First-principles data

Q: What does r2SCAN give for an O atom (bonded to 1 In, 1 Ga and 1 Zn; 1.70 Å from the defect) at interstitial H (charge +1; as a hydroxyl; nearest metals Ga at 2.4 Å, Ga at 2.5 Å, In at 2.5 Å, In at 2.6 Å and Zn at 3.3 Å) in amorphous InGaZnO4 (remark: such values missed their lab check; a learned potential made the glass; the sign means little, as η is near 1)?
A: The quadrupole coupling C_Q of ¹⁷O is -4.04 MHz and the field-gradient asymmetry η is 0.96.

Task: estimate the r2SCAN result for an O atom (bonded to 3 Ga; 3.33 Å from the defect) at an O vacancy holding two H (charge +2; as one H on metal and a hydroxyl; the missing O was bonded to 3 Ga; nearest metals Ga at 2.0 Å, Ga at 2.2 Å, Ga at 2.6 Å, Ga at 3.2 Å and Ga at 3.4 Å) in amorphous ternary oxide containing indium and gallium in a mole ratio of 1 to 5 (remark: such values missed their lab check; a learned potential made the glass).
Answer: quadrupole coupling C_Q of ¹⁷O -4.39 MHz and field-gradient asymmetry η 0.51

Q: What does r2SCAN give for an O atom (bonded to 3 In; 3.74 Å from the defect) at interstitial H (charge -1; as a hydroxyl; nearest metals In at 2.4 Å, In at 2.5 Å, In at 2.6 Å, In at 2.8 Å and In at 3.1 Å) in amorphous In2O3 (remark: such values missed their lab check; a learned potential made the glass; the structure isn't a minimum in HSE06; metals trap two of the electrons, and in HSE06 such forms are almost never as stable as charge +1; includes a lasting rearrangement of the glass)?
A: The quadrupole coupling C_Q of ¹⁷O is 3.72 MHz and the field-gradient asymmetry η is 0.30.

Q: What does r²SCAN with semicore states give for an O atom (bonded to 2 Ga and 2 Zn at 1.86 to 2.18 Å) in amorphous In-Ga-Zn oxide (In:Ga:Zn = 1:1:2) (defect-free, quenched sample 3) (remark: such values missed their lab check; a learned potential made the glass)?
A: The quadrupole coupling C_Q of ¹⁷O is -2.77 MHz.

Task: estimate the LAK on r²SCAN geometries result for an O atom (bonded to 3 Ga; 3.17 Å from the defect) at interstitial H (charge -1; as a hydroxyl; nearest metals Ga at 2.5 Å, Ga at 2.5 Å, Ga at 2.6 Å, Ga at 2.7 Å and Ga at 2.7 Å) in amorphous Ga2O3 (remark: such values missed their lab check; a learned potential made the glass; metals trap two of the electrons, and in HSE06 such forms are almost never as stable as charge +1; includes a lasting rearrangement of the glass).
Answer: quadrupole coupling C_Q of ¹⁷O 5.32 MHz

Q: What does r2SCAN give for an O atom (bonded to 2 In and 1 Ga at 1.93 to 2.15 Å) in amorphous indium gallium zinc oxide with an atomic ratio of In:Ga:Zn = 4:1:1 (sample 1, generated by quenching, no defect introduced) (remark: such values missed their lab check; a learned potential made the glass)?
A: The quadrupole coupling C_Q of ¹⁷O is 2.96 MHz and the field-gradient asymmetry η is 0.70.

Q: What does HSE06 on r²SCAN geometries give for an O atom (bonded to 1 In, 1 Ga and 1 Zn; to 1 In, 1 Ga and 2 Zn without the defect; 3.04 Å from the defect) at an O vacancy holding two H (charge +2; as one H on metal and a hydroxyl; the missing O was bonded to 1 In, 1 Ga and 1 Zn; nearest metals Ga at 2.1 Å, Zn at 2.5 Å, In at 2.7 Å, Zn at 3.3 Å and Ga at 3.5 Å) in amorphous indium gallium zinc oxide with an atomic ratio of In:Ga:Zn = 1:3:6 (remark: such values missed their lab check; a learned potential made the glass)?
A: The quadrupole coupling C_Q of ¹⁷O is 4.42 MHz.